Computed values

Mg4Ni3O8 (I4/mmm) by r2SCAN+U+rVV10 -> magnetic moment 0.00 μB/atom
CeScCSe (No. 186) by GGA-PBE -> ΔEf -1.03 eV atom⁻¹
RbMn2AlO6 (C2/m) by r2SCAN+rVV10 -> ΔEf -2.44 eV atom⁻¹
marinite LiFe(SO4)2 by r2SCAN meta-GGA -> ΔEf -1.65 eV atom⁻¹
CaB2S4 (No. 82) by PBEsol, harmonic -> minimum PBEsol ω_opt at Γ (< 0 if imaginary) 121 cm^-1, PBEsol wavenumber of the highest mode at q = 0 with no LO-TO correction 684 cm^-1, lowest phonon frequency at cell-doubling q-points (PBEsol, negative if imaginary) 91 cm^-1, most negative imaginary-mode wavenumber calculated with the PBEsol functional (0 if none) 0 cm^-1, maximum phonon frequency (PBEsol) 721 cm^-1, ⟨ωph⟩ from PBEsol 352 cm^-1
La3Co2N3 (No. 139) by r2SCAN meta-GGA -> cell volume per atom 17.1 Å^3/atom
Na2SiSe3 (No. 12) by r2SCAN meta-GGA -> cell volume per atom 28.2 Å^3/atom
MgFeF6 (No. 5) by r2SCAN+U -> cell volume per atom 13.2 Å^3/atom
EuB2O3F2 (No. 14) by r2SCAN meta-GGA -> cell volume per atom 9.9 Å^3/atom
AlMoCl6 (No. 13) by r2SCAN+rVV10 -> largest local moment 1.92 μ_B, spontaneous magnetization 0.00 T, energy by which FM order is favored over the best competing order -88 meV per magnetic atom
Mg2NiF7 (No. 2) by r2SCAN+U (remark: the magnetic order is undecided) -> magnetic moment 0.00 μB/atom
Cs3TlTeS (No. 11) by optB86b-vdW -> theoretical density 5.20 g/cc
alpha-MnMoO4 by r2SCAN+U -> magnetic moment 0.00 μB/atom
SrSm2BeO5 (No. 33) by HSE06 hybrid DFT (remark: 4f levels left out) -> theoretical lowest direct bandgap 5.46 eV
ZnBe2N2 (No. 186) by r2SCANh -> theoretical lowest direct bandgap 3.58 eV, theoretical density 4.55 g/cc
V(OH)2 (No. 164) by r2SCAN+rVV10 -> largest local moment 2.21 μ_B, spontaneous magnetization 0.00 T, energy by which FM order is favored over the best competing order -77 meV per magnetic atom
MnRhO3 (No. 148) by r2SCAN+U -> cell volume per atom 10.6 Å^3/atom
MgTa2H4 (No. 12) by r2SCAN meta-GGA -> ΔEf -0.22 eV atom⁻¹
SBr2 (P21) by r2SCAN+D4 -> magnetic moment 0.00 μB/atom
Mg3Mn2V2O8 (C2/m) by r2SCAN+rVV10 -> largest local moment 4.11 μ_B, spontaneous magnetization 0.00 T, energy by which FM order is favored over the best competing order -96 meV per magnetic atom
Cs4PdPb4 (No. 82) by r2SCAN meta-GGA -> theoretical E_gap 0.44 eV
EuCo2P2 (No. 139) by r2SCAN meta-GGA -> magnetic moment 1.63 μB/atom
Li2NbO3 (No. 12) by r2SCAN+D4 -> magnetic moment 0.00 μB/atom
Cs2La9S9 (No. 139) by r2SCAN meta-GGA -> cell volume per atom 31.1 Å^3/atom